Simulation summary

DFT (PBEsol) predicts that Ca4Sb2Se [P-6m2, no. 187] has a GH of 11.21 GPa, a Hill Young's modulus EH of 30.41 GPa, an elastic constant C11 of 53.25 GPa and an elastic constant C12 of 35.46 GPa.
PET-MAD-S 1.6 (machine-learned potential) predicts that SnGeSi10 [Cm, no. 8] has a GH of 50.51 GPa, a Hill Young's modulus EH of 125.4 GPa, a Poisson's ratio (Voigt–Reuss–Hill average) of 0.241 and an estimated Vickers hardness (empirical correlation) of 7.627 GPa.
PET-MAD-S 1.6 (machine-learned potential) gives the rubidium palladium platinum chloride Rb4PdPtCl8 [I4/mmm, no. 139] a GH of 6.30 GPa, a Hill Young's modulus EH of 16.22 GPa, a frequency of the highest optical mode at Γ in the computed cell of 305.2 cm-1, a mixing energy relative to Rb2PtCl4 and Rb2PdCl4 in the P4/mmm structure of -1.031 meV per atom and a Poisson's ratio (Voigt–Reuss–Hill average) of 0.288.
DFT-LDA gives the indium aluminum oxide InAlO3 [C2/m, no. 12] a GH of 49.08 GPa, a Hill Young's modulus EH of 135.0 GPa and a frequency of the highest optical mode at Γ in the computed cell of 794.6 cm-1.
PBE+D3(BJ) gives Bi4Te5Se [R3m, no. 160] a GH of 23.03 GPa, a Hill Young's modulus EH of 57.51 GPa and a Poisson's ratio (Voigt–Reuss–Hill average) of 0.248.
SevenNet-l3i5 (machine-learned potential) gives InGa2AlSb2As2 [Cm] a GH of 21.36 GPa, a Hill Young's modulus EH of 55.73 GPa, a frequency of the highest optical mode at Γ in the computed cell of 305.1 cm-1, a mixing energy relative to InGa2AlSb4 and InGa2AlAs4 in the Cm structure of 6.837 meV per atom, a Poisson's ratio (Voigt–Reuss–Hill average) of 0.304 and an estimated Vickers hardness (empirical correlation) of 3.226 GPa.
SevenNet-l3i5 (machine-learned potential) predicts that Ag11CuSn4 intermetallic [Pmm2, no. 25] has a GH of 10.86 GPa, a Hill Young's modulus EH of 31.19 GPa and a Poisson's ratio (Voigt–Reuss–Hill average) of 0.436.
PET-OMat-S (machine-learned potential) gives Al3As2Sb [I-4m2, no. 119] a GH of 34.33 GPa and a Hill Young's modulus EH of 86.52 GPa.
GFN1-xTB (tight binding) gives In6N5P [P3m1, no. 156] a GH of 23.91 GPa, a Hill Young's modulus EH of 64.46 GPa, an elastic constant C11 of 103.7 GPa, an elastic constant C12 of 51.86 GPa, an elastic constant C13 of 50.59 GPa and an elastic constant C33 of 124.2 GPa.
MACE-MPA-0+D3(BJ) (machine-learned potential) gives the scandium gallium oxide ScGaO3 [R32, no. 155] a GH of 79.46 GPa, a Hill Young's modulus EH of 208.6 GPa, an elastic constant C11 of 315.8 GPa, an elastic constant C12 of 147.7 GPa, an elastic constant C13 of 120.2 GPa and an elastic constant C33 of 270.2 GPa.
MACE-MPA-0 (machine-learned potential) gives Ca3GeS [Imma, no. 74] a GH of 13.05 GPa, a Hill Young's modulus EH of 34.47 GPa, a Poisson's ratio (Voigt–Reuss–Hill average) of 0.321, an isotropic aggregate VP of 4.362 km s⁻¹, a speed of sound (shear waves, polycrystal) of 2.242 km s⁻¹ and a θD from the mean sound velocity of 244.0 K.
PET-OMAD-S (machine-learned potential) predicts that the indium gallium aluminum antimonide In3Ga5Al2Sb10 [Pm, no. 6] has a GH of 24.06 GPa, a Hill Young's modulus EH of 61.58 GPa, a frequency of the highest optical mode at Γ in the computed cell of 313.1 cm-1, a mixing energy relative to Ga4AlSb5 and In4AlSb5 in the Cm structure of 5.997 meV per atom, a Poisson's ratio (Voigt–Reuss–Hill average) of 0.280 and an estimated Vickers hardness (empirical correlation) of 3.633 GPa.
MACE-MPA-0 (machine-learned potential) gives SnGeO4 [Pmmm, no. 47] a GH of 98.16 GPa, a Hill Young's modulus EH of 250.9 GPa, a Poisson's ratio (Voigt–Reuss–Hill average) of 0.278, an isotropic aggregate VP of 7.126 km s⁻¹, a speed of sound (shear waves, polycrystal) of 3.951 km s⁻¹ and a θD from the mean sound velocity of 585.0 K.
PET-OMat-S+D3(BJ) (machine-learned potential) gives In3GaSe2S2 [Pm] a GH of 15.97 GPa, a Hill Young's modulus EH of 40.53 GPa, a frequency of the highest optical mode at Γ in the computed cell of 294.3 cm-1 and a mixing energy relative to In3GaSe4 and In3GaS4 in the Pm structure of 6.042 meV per atom.
DFT (PBEsol) predicts that Mg4Se3Te [Cm, no. 8] has a GH of 14.15 GPa, a Hill Young's modulus EH of 38.39 GPa, a Poisson's ratio (Voigt–Reuss–Hill average) of 0.356, an isotropic aggregate VP of 4.289 km s⁻¹ and a speed of sound (shear waves, polycrystal) of 2.026 km s⁻¹.
SevenNet-0 (machine-learned potential) gives PdNiGeSi [Pmn21, no. 31] (remark: doubtful: it relaxed to a cell whose proportions differ from the given one's by over 8%) a GH of 29.41 GPa and a Hill Young's modulus EH of 82.44 GPa.